Simulation summary

formula & case & functional & remark & number of orders of magnitude by which the uptake rate on bare Si exceeds that on SiOCH at 400 °C & number of orders of magnitude by which the uptake rate on bare Si exceeds that on SiOCH at 500 °C \\
\hline
bare Si(100), with buckled dimers (p(2×2)) versus methylated amorphous SiO2 (a model of SiOCH), with 2.8 Si-CH3 and 1.4 OH per nm² & initial uptake of SiCl4 with no inhibitor, precursor pressure of 10 Pa & transition-state theory on rev-vdW-DF2//r2SCAN+rVV10 (no better than guessing on published processes) & this method missed its lab check on sticking probabilities; first steps on ideal surfaces, not a film's selectivity; one patch of a glass that a learned potential made; the slab may have a lower form; this approach missed its lab check on selectivity; uptake on bare Si may be too low & 5.9 & 5.1 \\